DFT results

formula, space group, lab value, theory, shear modulus μ [GPa], modulus of elasticity [GPa], Poisson ratio (ν), D_calc [g/cm^3], bulk modulus [GPa], AU
monoclinic TiMo2C2, #15, -, DFT (r2SCAN), 153, 380, 0.24, 7.49, 242, 0.30
monoclinic Hf2Cr4Al3C3, #15, -, DFT (r2SCAN), 133, 309, 0.16, 7.53, 151, 0.02
Sr2Ni5Si4, C2/m, -, DFT (r2SCAN), 40.5, 103, 0.27, 5.22, 73.2, 1.7
monoclinic HfF4, #14, "HfF4 (monoclinic, C2/c): density = 7.1 g/cm³ (298 K)", DFT (r2SCAN), 46.8, 123, 0.31, 7.17, 105, 2.2
tetragonal Pd4CuInP, #123, -, DFT (r2SCAN), 46.3, 127, 0.37, 9.91, 163, 0.71
trigonal FeRh3Ga2, #164, -, DFT (r2SCAN), 70.7, 191, 0.35, 10.4, 216, 1.3
tetragonal LaHfIn6, #123, -, DFT (r2SCAN), 28.7, 75.3, 0.31, 8.52, 66.3, 0.02
tetragonal CuMg30NiO32, #123, -, r²SCAN+U, 125, 300, 0.20, 3.81, 168, 0.29
LaTaNbIr2, I-4m2, -, DFT (r2SCAN), 56.4, 151, 0.34, 12.5, 156, 0.15
orthorhombic Y2WO6, #19, Y2WO6 (P21/m): density = 6630 kg/m³, DFT (r2SCAN), 66.6, 174, 0.30, 6.50, 148, 0.02
Ba2Ag6Ga3, P-62m, -, DFT (r2SCAN), 11.2, 31.4, 0.40, 7.20, 50.6, 0.47
tetragonal ZrZn2Al, #123, -, DFT (r2SCAN), 77.5, 188, 0.21, 6.26, 110, 0.13
monoclinic Sc6SiAs2S3, #12, -, DFT (r2SCAN), 64.2, 157, 0.22, 3.92, 93.1, 0.33
SrUO2(SeO3)2, P-1, -, DFT (r2SCAN), 18.9, 47.5, 0.26, 5.13, 27.6, 3.4
tetragonal Co2ZnSi, #123, -, DFT (r2SCAN), 107, 273, 0.27, 8.05, 194, 0.59
monoclinic Fe2Pd5Pt5, #12, -, DFT (r2SCAN), 76.8, 206, 0.34, 15.2, 217, 0.82
cubic Ho4CoCd, #216, -, DFT (r2SCAN), 26.9, 70.7, 0.31, 9.46, 62.4, 0.00
Sr2Zn3Si, Fmmm, -, DFT (r2SCAN), 29.5, 72.7, 0.23, 4.53, 43.3, 0.55
orthorhombic SrNiGa4, #63, -, DFT (r2SCAN), 44.6, 109, 0.23, 6.39, 66.1, 0.22
trigonal BaSr2Sb2, #164, -, r²SCAN+rVV10, 13.1, 33.8, 0.29, 4.39, 23.2, 2.9
C6H6N2O4S, P21, -, r²SCAN+rVV10, 7.3, 19.0, 0.30, 1.75, 14.4, 3.8
orthorhombic Sc2ZrAl3, #74, -, DFT (r2SCAN), 54.2, 135, 0.25, 3.76, 90.0, 1.4
monoclinic Zn2Sn3O8, #12, -, DFT (r2SCAN), 54.3, 144, 0.33, 6.36, 127, 1.9
cubic TlAlO2, #227, -, DFT (r2SCAN), 37.5, 101, 0.34, 6.84, 107, 3.5
triclinic C12H12CdN12, #2, -, r²SCAN+rVV10, 6.4, 17.1, 0.33, 1.80, 10.6, 7.9
tetragonal TiTaRh6, #123, -, DFT (r2SCAN), 156, 392, 0.26, 12.4, 270, 0.39
Mg3Rh2Au, Cmmm, -, DFT (r2SCAN), 63.4, 161, 0.27, 8.53, 118, 0.25
orthorhombic Ir2AuZn4, #65, -, DFT (r2SCAN), 64.3, 171, 0.33, 13, 167, 0.93
Ti3PtAl2C, Fd-3m, -, DFT (r2SCAN), 105, 263, 0.26, 6.88, 180, 0.02
orthorhombic Y4AuGa3, #25, -, DFT (r2SCAN), 40.3, 103, 0.27, 6.59, 75.2, 0.97
orthorhombic YPd2Au3, #44, -, DFT (r2SCAN), 47.2, 127, 0.35, 13.4, 140, 0.59
In2Ti6Si2O(PO4)12, R-3, -, DFT (r2SCAN), 49.4, 123, 0.24, 3.08, 78.8, 0.36